Simulation summary

| compound | space group | functional | remark | E_f [eV/atom] | observed |
|---|---|---|---|---|---|
| Pb11SnCu2Ni6 | #6 | SevenNet-0 (machine-learned potential) | - | 0.06 | - |
| CuGeO3 | #12 | r2SCAN+D3(BJ) | not the ground state | -1.33 | - |
| SnInAg3AuNi6 | #156 | N12 | - | 0.04 | - |
| BiOsSe | #14 | PET-OMat-S (machine-learned potential) | - | 0.04 | - |
| InZn2Rh8Sc4Ge | #12 | r2SCAN+SOC | doubtful: it includes the strain energy of another functional's geometry | -0.90 | - |
| Li8TeSe3O16 | #3 | SOGGA | doubtful: it includes the strain energy of another functional's geometry | -1.44 | - |
| ordered In0.2Al0.8As0.6Sb0.4 | #44 | GGA-PBEsol | - | -0.23 | - |
| Sn2GaPd9 | #123 | optPBE-vdW | doubtful: it includes the strain energy of another functional's geometry | -0.44 | - |
| Ag2BaO2 | #141 | r2SCAN meta-GGA | - | -1.32 | - |
| Ti2Ge | #139 | r2SCAN+SOC | - | -0.64 | - |
| beta-FeSi2 | - | LAK | doubtful: it includes the strain energy of another functional's geometry | 0.00 | formation enthalpy = -81.2 kJ/mol (298 K) |
| CrPt5 | P-62m | r2SCAN-L | doubtful: it includes the strain energy of another functional's geometry | -0.10 | - |
| ordered Cs1.5K1.5H2F | #5 | SCAN+rVV10 | - | -1.15 | - |
| AlIn7P2Sb6 | Pm | HSE06 hybrid DFT | doubtful: it includes the strain energy of another functional's geometry | -0.20 | - |
| Ag2CuNi4 | #63 | r2SCAN+rVV10 | doubtful: it includes the strain energy of another functional's geometry | 0.19 | - |
| PtScMg | #189 | N12 | doubtful: it includes the strain energy of another functional's geometry | -0.74 | - |
| Al6NiCu4Co | #10 | r2SCAN meta-GGA | - | -0.37 | - |
| Pt2YSrP2 | #164 | DFT-LDA | doubtful: it includes the strain energy of another functional's geometry | -1.30 | - |
| W2MgCaO8 | #82 | MS2 | - | -2.53 | - |
| MnP-type ZrTe | Pnma | SevenNet-0 (machine-learned potential) | - | -0.88 | - |
| La3BiO3 | C2/m | r2SCAN meta-GGA | - | -3.09 | - |
| Y2CaAs2 | #127 | GGA-PBEsol | - | -1.21 | - |
| Pd3RuSiGe3 | #6 | revTPSS | doubtful: it includes the strain energy of another functional's geometry | -0.51 | - |
| ordered Zr0.5Ti2.5Fe2Cu | #139 | PET-OMat-S (machine-learned potential) | - | -0.24 | - |